formula; case; functional; remark; log10 of the ratio of the uptake rate on W(110) to that on Si3N4 at 250 °C; log10 of the ratio of the uptake rate on W(110) to that on Si3N4 at 400 °C; log10 of the ratio of the uptake rate on W(110) to that on Si3N4 at 550 °C
W(110) (bare) against a-Si3N4 terminated by NH2 at 4.3 per nm² and NH at 4.3 per nm²; "initial uptake of MoOF4 after the inhibitor bis(dimethylamino)dimethylsilane (100 Pa; a full layer wherever it stays), precursor partial pressure 10 Pa"; transition-state theory on rev-vdW-DF2//r2SCAN+rVV10 (no better than guessing on published processes); "this method missed its lab check on sticking probabilities; first steps on ideal surfaces, not a film's selectivity; one patch of a glass that a learned potential made; the slab has a lower form; this approach missed its lab check on selectivity; uptake on W(110) is rough"; 0.0; -0.2; 0.2